First-principles data

Formula	Space group	Case	Functional	Result
AuLiS	#63	-	GGA-PBEsol	elastic Debye temperature 143.2 K; hole mass (harmonic mean over directions) 0.687 m_e
TiTa	#59	-	GGA-PBEsol	elastic Debye temperature 254.9 K
Sr2N	#166	-	r2SCAN+rVV10	calculated band gap 0.0 eV
LaTaN2O	#154	-	HSE	energy of formation -2.1 eV per atom
Cd6HgS7	#160	-	AM05	calculated smallest direct gap 0.823 eV
TiV3Co4Ge4	#6	-	r²SCAN	volume 13 Å³ per atom
BaYPdNiO5	#99	under an applied pressure of 7.5 GPa	SOGGA	density of states within about 0.2 eV of the Fermi level 0.254 states/eV per atom
C6H18Cr2N12	#148	ε_[1-100] = +0.8%, uniaxial	r2SCAN0	net moment 0.2 μB per atom